Simulation summary

Compound & Symmetry & Case & Functional & ΔE$_f$ [eV] \\
\hline
ZrAl$_4$C$_4$ & P$\bar{3}$m1, trigonal & neutral carbon-site vacancy, C-rich limit & r²SCAN & 0.67 \\
BaIrSn$_2$Ge & I4mm, tetragonal & neutral barium-site vacancy, Ba-rich limit & r²SCAN & 3.99 \\
Mg6Ga2As2Se5 & R-3m & neutral Se vacancy, Se-rich & r2SCAN+rVV10 & 4.30 \\
pyrochlore La$_2$Ti$_2$O$_7$ & - & neutral oxygen-site vacancy, O-rich limit & r²SCAN & 6.04 \\
Ti2InN & P63/mmc & neutral In vacancy, In-rich & r²SCAN & 1.72 \\
double perovskite LiBa$_2$OsO$_6$ & - & neutral oxygen-site vacancy, O-rich limit & r²SCAN & 2.45 \\
FeRh2Zn & P4/mmm & neutral Fe vacancy, Fe-rich & r²SCAN & 3.07 \\
NiPdSi & Pnma, orthorhombic & neutral nickel-site vacancy, Ni-rich limit & r²SCAN & 1.33 \\
InNbO4 & P2/c & neutral In vacancy, In-rich & r²SCAN & 8.84 \\
ScTi$_3$Ni$_3$Pt$_9$ & C2/m, monoclinic & neutral nickel-site vacancy, Ni-rich limit & r²SCAN & 1.34 \\
YCo$_2$Al$_3$Si$_2$O$_{12}$ & I4$_1$/acd, tetragonal & neutral oxygen-site vacancy, O-rich limit & r2SCAN+U & 6.11 \\
Ca$_2$HfTiO$_6$ & P2$_1$/m, monoclinic & neutral oxygen-site vacancy, O-rich limit & r²SCAN & 5.56 \\
Zr$_6$Al$_4$N$_3$ & Cmcm, orthorhombic & neutral aluminum-site vacancy, Al-rich limit & DFT-LDA & 0.00 \\
Mg$_2$Pd$_6$B & Fm$\bar{3}$m, cubic & neutral magnesium-site vacancy, Mg-rich limit & r²SCAN & 3.45 \\
Ca8As2S5 & P21/c & neutral S vacancy, S-rich & r²SCAN & 5.23 \\
monoclinic Sr$_2$ScSbO$_6$ & - & neutral oxygen-site vacancy, O-rich limit & r²SCAN & 4.61 \\